First-principles data

| formula | symmetry | case | theory | remark | result |
|---|---|---|---|---|---|
| hexagonal Sr-Al compound SrAl | P6_3/mmc | (10-10) facet, t_film = 11.6 Å | DFT-LDA | - | WF 2.95 eV |
| rhombohedral BaO9Si3Sr2 | R3m | - | PBEsol+D3 | doubtful: it includes the strain energy of another functional's geometry | enthalpy of formation -3.16 eV per atom |
| hexagonal tungsten trioxide | P6_3/mcm | S_O (next to 1 W), substitution level 1/18 | optB86b-vdW | doubtful: it includes the strain energy of another functional's geometry | substitutional energy 3.13 eV |
| fergusonite yttrium tantalate | C2/c | Li_Ta, substitution level 1/8 | r2SCAN meta-GGA | - | M_tot per cell 4 μB; maximum local spin moment 0.784 μB |